We ran r2SCAN+rVV10 on ordered Hf₀.₇₅Ti₀.₂₅Bi (space group Pmmn) and found that its average Bader volume per Hf atom is 18.5 Å³, its average Bader volume per Ti atom is 14.0 Å³ and its average Bader volume per Bi atom is 34.6 Å³.
When As5 H1 Sr8 (space group I4̄) is calculated with r2SCAN+rVV10, the average Bader volume per Sr atom is 21.3 Å³, the average Bader volume per As atom is 43.8 Å³ and the average Bader volume per H atom is 23.4 Å³.
We ran r2SCAN meta-GGA on As4 Au3 La2 Pd1 (space group P4̄m2) and found that its average Bader volume per La atom is 22.7 Å³, its average Bader volume per Pd atom is 19.7 Å³, its average Bader volume per Au atom is 22.5 Å³ and its average Bader volume per As atom is 20.2 Å³.
We ran r2SCAN meta-GGA on Al1 B1 H5 N1 O9 P2 (space group P2₁/c) and found that its average Bader volume per N atom is 15.3 Å³, its average Bader volume per H atom is 2.7 Å³, its average Bader volume per Al atom is 3.2 Å³, its average Bader volume per B atom is 1.1 Å³, its average Bader volume per P atom is 2.7 Å³ and its average Bader volume per O atom is 15.0 Å³.
We ran r2SCAN+rVV10 on Eu1 Sr1 Te2 (space group R3̄m) and found that its average Bader volume per Sr atom is 20.5 Å³, its average Bader volume per Eu atom is 22.2 Å³ and its average Bader volume per Te atom is 50.4 Å³.
We ran r2SCAN meta-GGA on Mg2 Y1 (space group Fd3̄m) and found that its average Bader volume per Y atom is 23.6 Å³ and its average Bader volume per Mg atom is 22.5 Å³.
When B6 C1 (space group R3̄m) is calculated with r2SCAN meta-GGA, the average Bader volume per B atom is 6.7 Å³ and the average Bader volume per C atom is 14.0 Å³.
When Au1 In1 Sn2 (space group Cmcm) is calculated with r2SCAN meta-GGA, the average Bader volume per Au atom is 25.6 Å³, the average Bader volume per In atom is 25.4 Å³ and the average Bader volume per Sn atom is 25.1 Å³.
We ran r2SCAN+rVV10 on K3ScNp2Te6 (space group C2/m) and found that its average Bader volume per K atom is 22.3 Å³, its average Bader volume per Sc atom is 12.4 Å³, its average Bader volume per Np atom is 23.9 Å³ and its average Bader volume per Te atom is 49.3 Å³.
When IOCl (space group P21/c) is calculated with r2SCAN+rVV10, the average Bader volume per I atom is 26.9 Å³, the average Bader volume per Cl atom is 29.7 Å³ and the average Bader volume per O atom is 15.4 Å³.
We ran r2SCAN+U+rVV10 on Cl2 I1 Mn1 Tl1 (space group P2₁/m) and found that its average Bader volume per Tl atom is 32.9 Å³, its average Bader volume per Mn atom is 13.3 Å³, its average Bader volume per I atom is 50.1 Å³ and its average Bader volume per Cl atom is 30.2 Å³.
When Al1 Ni2 Sb1 Zr2 (space group I4̄2d) is calculated with r2SCAN meta-GGA, the average Bader volume per Zr atom is 15.0 Å³, the average Bader volume per Ni atom is 20.6 Å³, the average Bader volume per Al atom is 12.1 Å³ and the average Bader volume per Sb atom is 25.9 Å³.
When MgNi6Sn6 (space group P6/mmm) is calculated with r2SCAN meta-GGA, the average Bader volume per Mg atom is 6.4 Å³, the average Bader volume per Ni atom is 13.4 Å³ and the average Bader volume per Sn atom is 20.7 Å³.
We ran r2SCAN meta-GGA on Ca2 Cu2 Sn1 (space group C2/c) and found that its average Bader volume per Ca atom is 14.7 Å³, its average Bader volume per Cu atom is 22.3 Å³ and its average Bader volume per Sn atom is 35.3 Å³.
We ran r2SCAN meta-GGA on TlBaVO4 (space group Pnma) and found that its average Bader volume per Tl atom is 27.8 Å³, its average Bader volume per Ba atom is 23.7 Å³, its average Bader volume per V atom is 7.3 Å³ and its average Bader volume per O atom is 15.8 Å³.
When LiZr2(PO4)3 (space group P21/c) is calculated with r2SCAN meta-GGA, the average Bader volume per Li atom is 3.4 Å³, the average Bader volume per Zr atom is 10.1 Å³, the average Bader volume per P atom is 2.8 Å³ and the average Bader volume per O atom is 17.2 Å³.